Calculated properties

* TiNiRh2 (space group No. 131): r2SCAN, harmonic lowest optical phonon at Γ (negative if imaginary) by r2SCAN 131 cm⁻¹, highest phonon at Γ without the LO shift by r2SCAN 251 cm⁻¹, lowest phonon among the waves that double the cell (negative if imaginary) by r2SCAN 75 cm⁻¹, most imaginary phonon (negative, or 0 if there is none) by r2SCAN 0 cm⁻¹, top of the phonon spectrum by r2SCAN 276 cm⁻¹, mean phonon frequency by r2SCAN 187 cm⁻¹
* CuAg5 (space group No. 12), (11-2)-oriented surface: the study of adsorption in HSE06 (starting from r2SCAN's structures) adsorption energy of H by HSE06 0.07 eV, adsorption energy of CO by HSE06 -0.49 eV, adsorption energy of H less that of CO by HSE06 0.56 eV
* CsLi3Ba4Sb3 (space group No. 187): r2SCAN+rVV10 volume 41.0 Å³/atom
* Sm6Ge2RuS14 (space group No. 4): HSE06 (remark: 4f levels left out) calculated band gap with spin-orbit coupling 2.18 eV
* K2CaSiO4 (space group No. 29): r²SCAN density 2.69 g/cm³, energy above competing phases 27 meV/atom, cohesive energy 5.17 eV/atom
* W2NiRu (space group Cmcm): r²SCAN shear modulus 125 GPa, Young's modulus 330 GPa
* LaTiClF6 (space group No. 129): derived from HSE06, and from the study of self-trapping (r2SCAN, with the carrier's self-interaction removed), with any spin-orbit correction calculated band gap, with any spin-orbit shift, less the depth of the self-trapped electron's level 1.62 eV
* Zr3Ru2OsB3 (space group No. 51), (201)-oriented surface: r²SCAN surface energy 2.90 J/m2